{"formula": "a shorted capacitor of wurtzite Al0.67Sc0.33N (0001) on W(110) and under Al(111)", "case": "8 cation planes thick, ordered alloy with zigzag chains of the rarer cation, bcc W and fcc Al strained to fit the film, abrupt single-domain model, polarized away from the top interface", "xc": "r2SCAN+rVV10", "remark": "not checked against measurements", "bulk-averaged out-of-plane polar cation–anion offset Δz_bulk [Å]": 0.50}